Simulation summary

Task: estimate the r2SCAN meta-GGA result for Mg2AgAu4In (R-3m).
Answer: L* (CIELAB colour) 93, a* value -2, b* value 0.00 and colour coordinate C* (CIELAB) 2

Task: estimate the r2SCAN meta-GGA result for orthorhombic Zn6ScLa5 (Immm, No. 71).
Answer: plasma frequency ωp 2.87 eV, r.m.s. Fermi speed 2.65 ×10⁵ m/s, figure of merit ρ0λ 18.5 ×10⁻¹⁶ Ω m², ωp,min 2.68 eV, maximum plasma frequency 3.07 eV and electrical resistivity times electron mean free path (ρ·λ) for transport along the best axis 16.7 ×10⁻¹⁶ Ω m²

Task: estimate the r2SCAN+U result for orthorhombic Fe2MgF6 (Pnnm, No. 58).
Answer: conduction-band effective mass 1.10 m0

Q: What does r2SCAN meta-GGA give for hexagonal Sn3ZnRu2Mg3 (P-62m, No. 189)?
A: The average Mg Bader charge is 1.56 e, the average Ru Bader charge is -1.23 e, the average Zn Bader charge is -1.45 e and the average Sn Bader charge is -0.26 e.

Task: estimate the r2SCAN+rVV10 result for rhombohedral C8H2Mn2O6 (R-3, No. 148).
Answer: volume per atom 25.7 Å³ per atom

Q: What does r2SCAN+U give for triclinic SrMo2P3O12 (P-1, No. 2)?
A: The elastic modulus c45 is -0.2 GPa, the elastic modulus c46 is 3.4 GPa and the elastic modulus c56 is 8.4 GPa.

Q: What does r2SCAN+U give for Ba3Ti2VO9 (C2/m)?
A: The E_f is -3.23 eV atom⁻¹.

Q: What does r2SCAN meta-GGA give for orthorhombic Al5RhNiSr (Imm2, No. 44)?
A: The volume per atom is 18.1 Å³ per atom.

Q: What does r2SCAN+rVV10 shifted to the HSE06 gap give for monoclinic PaNd2Cs2S6 (C2/m, No. 12) (remark: 4f levels left out)?
A: The computed energy difference ΔE (absorption onset minus band gap) is 0.07 eV, the photon energy at which the direct absorption coefficient reaches 10 μm⁻¹ is 2.11 eV, the coefficient of direct absorption for 589 nm light is 9.8 per μm and the ideal PCE at 0.5 μm absorber thickness (direct transitions only) is 21.4 %.

Q: What does r2SCAN meta-GGA give for monoclinic PbRuP2O8 (C2/m, No. 12)?
A: The EFG Vzz (P) is -2.84 ×10²¹ V/m² and the asymmetry parameter η of the P EFG tensor is 0.15.

Task: estimate the r2SCAN meta-GGA result for tetragonal Au3NiHf2 (P4mm, No. 99).
Answer: absorptive part ε2 of the interband dielectric function averaged from 800 to 2500 nm 14

Q: What does HSE06 hybrid DFT give for tetragonal PaFeGe2O8 (I-4m2, No. 119)?
A: The largest absolute integrated magnetization in any Fe atomic sphere is 4.17 μ_B.

Task: estimate the HSE06 hybrid DFT result for monoclinic wolframite-type copper(II) tungstate.
Answer: computed bandgap energy 3.37 eV
Measurements on CuWO4 (P-1) find a band gap of 2.3 eV.

Task: estimate the r2SCAN meta-GGA result for cubic SnCuIrZr (F-43m, No. 216).
Answer: average Zr Bader charge 1.62 e, average Ir Bader charge -1.73 e, average Cu Bader charge -0.16 e and average Sn Bader charge 0.27 e

Task: estimate the HSE06 hybrid DFT result for monoclinic VTlBr4 (C2/m, No. 12).
Answer: largest absolute integrated magnetization in any V atomic sphere 1.86 μ_B

Q: What does r2SCAN+U give for monoclinic Cu3GeBr2F6 (C2/m, No. 12)?
A: The plasma frequency ωp is 0.82 eV, the r.m.s. Fermi speed is 1.46 ×10⁵ m/s, the figure of merit ρ0λ is 113 ×10⁻¹⁶ Ω m², the ωp,min is 0.53 eV, the maximum plasma frequency is 1.02 eV and the electrical resistivity times electron mean free path (ρ·λ) for transport along the best axis is 78.3 ×10⁻¹⁶ Ω m².